DD-PBE0 on HSE06 geometries predicts that C on O's site next to N on O's site in α-Al2O3 (R-3c) (charge +2, spin 1/2, about C1 symmetry, nucleus: Al with 4 O at 1.78 to 2.06 Å, 1 N at 1.97 Å and 1 C at 2.14 Å, 2.14 Å from the atom with the most spin) has a quadrupole coupling eQVzz/h of ²⁷Al of -7.72 MHz and a net spin on the atom (in its Voronoi cell) of 0.038 electrons.
r2SCAN on HSE06 geometries predicts that the complex formed by a vacant aluminum site and hydrogen at an interstitial site in wurtzite AlN (P63mc) (charge -1, spin 1/2, about Cs symmetry, nucleus: Al with 4 N at 1.87 to 1.90 Å, 1.87 Å from the atom with the most spin) has a quadrupole coupling eQVzz/h of ²⁷Al of 3.76 MHz and a net spin on the atom (in its Voronoi cell) of -0.001 electrons.
DD-PBE0 on HSE06 geometries gives Al on Si's site next to interstitial Ni in diamond cubic Si (Fd-3m) (charge 0, spin 1/2, about Cs symmetry, nucleus: Al with 1 Ni at 2.36 Å and 4 Si at 2.39 to 2.56 Å, part of the defect, 2.36 Å from the atom with the most spin) a quadrupole coupling eQVzz/h of ²⁷Al of 13.1 MHz and a net spin on the atom (in its Voronoi cell) of 0.101 electrons.
PBEsol on HSE06 geometries predicts that the complex formed by an aluminum atom occupying a gallium lattice site and a vacant gallium site in hexagonal GaN (charge -1, spin 1, about C1 symmetry, nucleus: Al with 4 N at 1.80 to 1.92 Å, part of the defect, 3.87 Å from the atom with the most spin) has a quadrupole coupling eQVzz/h of ²⁷Al of -7.84 MHz and a net spin on the atom (in its Voronoi cell) of 0.000 electrons.
HSE06 hybrid DFT gives an aluminum atom occupying a tin lattice site in tetragonal rutile O2Sn (charge +1, spin 1, about C1 symmetry, nucleus: Al with 6 O at 1.84 to 2.10 Å, part of the defect, 2.09 Å from the atom with the most spin) a quadrupole coupling eQVzz/h of ²⁷Al of 4.06 MHz, a field-gradient asymmetry η of 0.82, a net spin on the atom (in its Voronoi cell) of -0.014 electrons, a net s spin on the atom (in its PAW sphere) of -0.003 electrons, a net p spin on the atom (in its PAW sphere) of -0.006 electrons and a net d spin on the atom (in its PAW sphere) of -0.003 electrons.
PBEsol on HSE06 geometries gives substitutional aluminum in C (Fd-3m) (charge 0, spin 1/2, about C3v symmetry, nucleus: Al with 4 C at 1.77 to 1.84 Å, part of the defect, 1.84 Å from the atom with the most spin) a quadrupole coupling eQVzz/h of ²⁷Al of 18.0 MHz and a net spin on the atom (in its Voronoi cell) of 0.052 electrons.
DD-PBE0 on HSE06 geometries gives Al on Ti's site next to a vacancy of O in rutile TiO2 (P42/mnm) (charge 0, spin 1/2, about C1 symmetry, nucleus: Al with 5 O at 1.76 to 1.95 Å, part of the defect, 2.87 Å from the atom with the most spin) a quadrupole coupling eQVzz/h of ²⁷Al of -9.14 MHz and a net spin on the atom (in its Voronoi cell) of 0.003 electrons.